Simulation summary

With vdW-DF2, we obtain for the Zr2ZnIn (110) surface (Pmmm, #47) (9.9 Å thick film) a workfunction of 4.4 eV.
Calculations on a neutral Fe monovacancy (VFe) in YFe2BSi (I4mm, #107) (25-atom supercell) with hybrid DFT (HSE06) yield a density of states N(E) averaged over approximately E_F ± 0.4 eV of 0.368 states/eV per atom, an electron spin polarization in an energy window around E_F of 9.81 %, a M_tot per cell of 23.55 μB and a largest single-site spin moment (m_max) of 2.939 μB.
Calculations on FeNi5P (P4/mmm, #123) with DFT (r2SCAN) yield a V/N of 11 Å³/atom.
With vdW-DF-cx, we obtain for the Ta4WC5 (100) surface (C2/m, #12) (4.5 Å thick film) a computed bandgap of 0.0 eV.
Calculations on the Cs2MnCl6 (110) surface (Fm-3m, #225) (7.2 Å thick film) with hybrid DFT (HSE06) yield a net spin moment of 0.3 μB/atom.
Calculations on a nanosheet of SnAt2 (P6_3mc, #186) (1-layer slab) with rVV10 yield a computed bandgap of 1.5 eV.
As measured, HfTiO4 (orthorhombic, Pbcn) has an optical gap of 3.42 eV (film, annealed, indirect allowed transition, XPS Hf:Ti 0.38:0.62, optical absorption). Calculations on HfTiO4 (Pnc2, #30) with RS-DDH yield a computed max. energy gap near E_F of 5.173 eV and a computed HOMO-LUMO energy gap ΔE_HL of 5.173 eV.
With r2SCAN+SOC, we obtain for Sn at a substitutional site (SnW) in bcc W (1 out of 54) (remark: doubtful) a density of states N(E) averaged over approximately E_F ± 0.4 eV of 0.422 states/eV per atom.
With vdW-DF3-opt2, we obtain for the In3Ga2As4Sb (010) surface (Cm, #8) (6.4 Å thick film) an E_vac − E_VBM of 5.1 eV.
Calculations on Pb replacing In (PbIn) in SrAu2In (R-3m, #166) (1 out of 8) with DFT (PBEsol) yield a density of states N(E) averaged over approximately E_F ± 0.4 eV of 0.454 states/eV per atom.
With EAM (force field), we obtain for Ti3Fe2Pd (P4/mmm, #123) a VRH shear modulus G of 38.73 GPa, a modulus of elasticity (Hill average) of 106.1 GPa, a single-crystal elastic constant C11 of 165.4 GPa, a single-crystal elastic constant C12 of 116.7 GPa, a single-crystal elastic constant C13 of 131.8 GPa and a single-crystal elastic constant C33 of 140.3 GPa.
Calculations on UAg2Tl2Se4 (C2/m, #12) with DFT (PBEsol) yield a minimum distance between any two atoms of 2.608 Å.